With SevenNet-0 (machine-learned potential), we obtain for Ga2Lu3Ni2Sc (space group I4mm) a shear modulus (Hill average) of 20.73 GPa, a Young's modulus (Hill average) of 56.70 GPa, a highest zone-centre vibration of the computed cell of 163.2 cm⁻¹, an energy of mixing from Sc2NiGa and Lu2NiGa in the P4/mmm structure of 4.307 meV/atom, a Poisson's ratio (Hill average) of 0.368 and a longitudinal speed of sound in a polycrystal of 3.313 km/s.

Calculations on the (11-20) facet of HfMgSc2 (space group R-3m) (slab thickness = 11.1 Å) with r2SCAN+SOC yield a work function of 3.24 eV.

With r2SCAN+D3(BJ), we obtain for a neutral Sb vacancy (site 3 of 4) in Bi2Sb4S2Te7 (space group P3m1) (45-atom cell, from the pure elements) a formation energy of 1.24 eV.

With MACE-MPA-0 (machine-learned potential), we obtain for DyIn2Ni (space group Cmcm) a formation energy of -0.44 eV/atom.